Computed values

- Co(tmeda)Cl2* + SiI3* -> Co(tmeda)Cl* + SiClI3* on the Co/Si-terminated (110) surface of CoSi2, tmeda: tetramethylethylenediamine: harmonic transition-state theory on RPBE//rev-vdW-DF2 (remark: close to its periodic image, so may depend on the cell's size; only an estimate, as no saddle converged) log10 of the forward rate coefficient in s⁻¹ per surface site at 200 °C, for unit coverages of the reactants 4.4, log10 of the forward rate coefficient in s⁻¹ per surface site at 300 °C, for unit coverages of the reactants 5.9, log10 of the forward rate coefficient in s⁻¹ per surface site at 400 °C, for unit coverages of the reactants 7.0, base-10 logarithm of the per-site reverse rate constant in s⁻¹ at 300 °C and unit coverages 7.0